DFT results

Crystal & Space group & Case & Method & Remark & Ionization potential [eV] \\
\hline
Rb₂PdI₆(101) surface & I4/m & 6.3-Å-thick slab & PBEsol & - & 5.40 \\
MgCN₂(110) surface & I4̄2d & 6.3-Å-thick slab & MS1 & - & 6.56 \\
NpCl3 & P63/m & (0001) surface, 10.5 Å film & HSE06 & - & 5.85 \\
SrPb₂F₆(001) surface & Immm & 18.6-Å-thick slab & PBEsol & - & 6.23 \\
Na2Li2SrP2 & R-3m & (11-20) surface, 6.6 Å film & r2SCAN & - & 3.57 \\
TaNbO₅(010) surface & P2₁/m & 9.6-Å-thick slab & SCAN & - & 6.48 \\
FrK₂As(110) surface & Fm3̄m & 8.8-Å-thick slab & r²SCAN+D4 & - & 2.40 \\
WMoS₃Te & Cm & freestanding sheet, N = 2 layers & r²SCAN+D3(BJ) & doubtful & 5.99 \\
Ba2ThS6 & P42/nmc & (100) surface, 5.5 Å film & HISS & - & 5.47 \\
Y₄N₂Te₃(010) surface & C2/m & 4.0-Å-thick slab & r2SCAN & - & 5.78 \\
Cd₂HgSeTe₂(010) surface & Cm & 6.8-Å-thick slab & PBEsol & - & 5.22 \\
SrZnOTe(112̄0) surface & P6₃mc & 8.3-Å-thick slab & r2SCAN & - & 4.98 \\